DFT results

Q: What does DFT-r2SCAN give for Sc2As in P-62m?
A: The density of states within about 0.4 eV of the Fermi level is 0.947 states/eV per atom.

Task: estimate the DFT-r2SCAN result for C_i^× in orthorhombic MoPt2SiGe2 in Pmc2_1 (supercell size: 24 atoms).
Answer: density of states within about 0.4 eV of the Fermi level 0.266 states/eV per atom

Task: estimate the DFT-HSE06 result for Si_Te^× in orthorhombic La5Si2Te in Fmmm (supercell size: 32 atoms).
Answer: density of states within about 0.4 eV of the Fermi level 0.862 states/eV per atom

Task: estimate the HSE12 result for orthorhombic LaLuNi2Sn intermetallic in Cmmm.
Answer: density of states within about 0.4 eV of the Fermi level 0.356 states/eV per atom

Task: estimate the LAK result for NbTeS in P2/m.
Answer: density of states within about 0.4 eV of the Fermi level 0.495 states/eV per atom

Task: estimate the HSEsol result for YZn2Al2 in I4/mmm.
Answer: density of states within about 0.4 eV of the Fermi level 0.221 states/eV per atom

Q: What does DFT-HSE06 give for Pt_Sc^× (14-fold site) in rhombohedral Sc4Pt2PdAg intermetallic in R-3m (supercell size: 32 atoms)?
A: The density of states within about 0.4 eV of the Fermi level is 0.496 states/eV per atom.

Task: estimate the rev-vdW-DF2 result for v_Hf^× in trigonal hafnium titanium telluride (HfTiTe4) in P-3m1 (supercell size: 36 atoms).
Answer: density of states within about 0.4 eV of the Fermi level 0.568 states/eV per atom

Q: What does DFT-r2SCAN give for Al_Mn (4-fold site) in tetragonal copper manganese sulfide (CuMn5S8) in I-4m2 (1 out of 10)?
A: The density of states within about 0.4 eV of the Fermi level is 0.400 states/eV per atom, the spin polarisation near the Fermi level is 98.17 %, the net spin moment of the cell is 26 μB and the largest spin moment on one atom is 4.142 μB.

Task: estimate the DFT-r2SCAN result for triclinic strontium gallium aluminum silicide (Sr2Ga6Al7Si) in P1 (intermediate defect pair).
Answer: density of states within about 0.4 eV of the Fermi level 0.249 states/eV per atom and interaction energy of the pair (negative for attraction) -0.108 eV

Task: estimate the DFT-PBEsol result for Ru_Pd in trigonal titanium palladium germanide (TiPdGe) in P31m (1 out of 9) (remark: doubtful: the average over energy may be far from the value at the Fermi level itself, and can even change the other way).
Answer: density of states within about 0.4 eV of the Fermi level 0.647 states/eV per atom

Q: What does r²SCAN+SOC give for La_Y^× in tetragonal LaYSbO2 in I4mm (supercell size: 25 atoms)?
A: The density of states within about 0.4 eV of the Fermi level is 0.161 states/eV per atom.

Q: What does HSE12 give for Cu_Ru in tetragonal yttrium ruthenium phosphide (YRu4P2) in P4_2/mnm (1 out of 16)?
A: The density of states within about 0.4 eV of the Fermi level is 0.396 states/eV per atom.

Q: What does DFT-HSE06 give for Cr_Fe in tetragonal calcium iron nickel silicide (CaFeNiSi2) in I-4m2 (1 out of 5)?
A: The density of states within about 0.4 eV of the Fermi level is 0.343 states/eV per atom, the spin polarisation near the Fermi level is 12.46 %, the net spin moment of the cell is 14.18 μB and the largest spin moment on one atom is 3.333 μB.

Q: What does r²SCAN+rVV10 give for a neutral Cu-on-Ag antisite in NiAgCu2 in I4/mmm (32-atom cell)?
A: The density of states within about 0.4 eV of the Fermi level is 0.593 states/eV per atom.

Q: What does DFT-PBEsol give for a neutral La vacancy (next to 2 N) in La4NP2Bi in Cmcm (32-atom cell) (remark: doubtful: it relaxed to a cell whose proportions differ from the given one's by over 8%)?
A: The density of states within about 0.4 eV of the Fermi level is 0.274 states/eV per atom.

Q: What does r²SCAN-L give for hexagonal NpPt3 intermetallic in P6_3/mmc?
A: The density of states within about 0.4 eV of the Fermi level is 0.805 states/eV per atom, the spin polarisation near the Fermi level is 77.11 % and the largest spin moment on one atom is 2.972 μB.

Task: estimate the DFT-PBEsol result for Sn_Si in hexagonal Nb4SiC2P in P-6m2 (1 out of 4).
Answer: density of states within about 0.4 eV of the Fermi level 0.401 states/eV per atom

Q: What does N12 give for Pt_Au in orthorhombic Ba2AuSn3 intermetallic in Fmmm (1 out of 4)?
A: The density of states within about 0.4 eV of the Fermi level is 0.469 states/eV per atom.

Task: estimate the r²SCAN+SOC result for a neutral Ru-on-W antisite in TiNbWRu in Pmmm (32-atom cell).
Answer: density of states within about 0.4 eV of the Fermi level 0.529 states/eV per atom

Task: estimate the DFT-PBEsol result for Ca_La in rhombohedral lanthanum copper aluminum silicide (La2CuAl6Si4) in R-3m (1 out of 8).
Answer: density of states within about 0.4 eV of the Fermi level 0.282 states/eV per atom

Q: What does DFT-r2SCAN give for tetragonal La2PtZn3Ga4 intermetallic in P-4m2?
A: The density of states within about 0.4 eV of the Fermi level is 0.419 states/eV per atom.

Q: What does DFT (LDA) give for Ag_Zn (next to 1 Ca, 1 Pd and 12 Zn) in triclinic CaPdZn11 intermetallic in P-1 (1 out of 22)?
A: The density of states within about 0.4 eV of the Fermi level is 0.337 states/eV per atom.

Task: estimate the vdW-DF-cx result for V substituting for Nb (site 1 of 4) in Nb6WIr in Amm2 (1 in 24).
Answer: density of states within about 0.4 eV of the Fermi level 0.732 states/eV per atom

Task: estimate the DFT-r2SCAN result for Y_Pt^× in orthorhombic YRhPt intermetallic in Imma (supercell size: 36 atoms).
Answer: density of states within about 0.4 eV of the Fermi level 0.681 states/eV per atom

Task: estimate the MS-B86bl result for cubic ruthenium palladium arsenide (RuPdAs) in F-43m.
Answer: density of states within about 0.4 eV of the Fermi level 0.521 states/eV per atom

Q: What does DFT-PBEsol give for orthorhombic Sn2SiGe3 in Pmm2?
A: The density of states within about 0.4 eV of the Fermi level is 0.113 states/eV per atom.

Task: estimate the DFT-r2SCAN result for C_Co (site 4 of 4) in monoclinic FeCo11 intermetallic in C2 (1 out of 33).
Answer: density of states within about 0.4 eV of the Fermi level 0.814 states/eV per atom, spin polarisation near the Fermi level -64.85 % and largest spin moment on one atom 2.892 μB

Task: estimate the DFT-HSE06 result for monoclinic Ga4Al4N7As in Cm.
Answer: density of states within about 0.4 eV of the Fermi level 0.024 states/eV per atom

Task: estimate the DFT-PBEsol result for v_Se^× (next to 1 Ga and 3 Zn) in rhombohedral copper zinc gallium selenide (CuZn2GaSe4) in R3m (supercell size: 32 atoms).
Answer: density of states within about 0.4 eV of the Fermi level 0.202 states/eV per atom

Q: What does DFT (LDA) give for Nb8CN3 in P-3m1?
A: The density of states within about 0.4 eV of the Fermi level is 0.431 states/eV per atom.

Task: estimate the HISS result for a neutral C vacancy (site 3 of 4) in Ge7Si3C4 in Cm (42-atom cell).
Answer: density of states within about 0.4 eV of the Fermi level 0.183 states/eV per atom